First-principles data

At the rev-vdW-DF2 level, Mo(CH3NCH2)(N(CH3)2)3 adsorbed on Mo/N-terminated β-Mo2N(001) shows a shortest Mo-N distance (adsorbate Mo, surface N) of 2.15 Å, a shortest Mo_ads–Mo_surf distance of 2.63 Å, a shortest C-Mo distance (adsorbate C, surface Mo) of 2.37 Å, a shortest H-Mo distance (adsorbate H, surface Mo) of 2.03 Å, a shortest N-Mo distance (adsorbate N, surface Mo) of 2.14 Å and a Mo–C bond distance in the adsorbate of 2.24 Å.